First-principles data

HSE06 predicts that zirconium at the titanium position in a-O₆₆.₆₇Ti₃₃.₃₃ (remark: this method missed its lab check; a learned potential made the glass) has a standard deviation over sites of the vertical charge transition level above the VBM, charge +1 to 0 of 0.28 eV.